Calculations on K4LaTb3Se8 (space group R-3m) with r2SCAN+rVV10 yield an energy above the convex hull of 7 meV atom⁻¹ and a density of 4.95 g/cc.

With r2SCAN, we obtain for EuSnSi3O9 (space group P-6c2) a per-atom electron population of the occupied Sn(5p) states of 0.9, a tin 5p band centre (filled states only, valence band top at zero) of -8.52 eV, a per-atom electron population of the occupied Si(3p) states of 0.9, a silicon 3p band centre (filled states only, valence band top at zero) of -8.54 eV, a per-atom electron population of the occupied O(2p) states of 5.0 and an oxygen 2p band centre (filled states only, valence band top at zero) of -6.74 eV.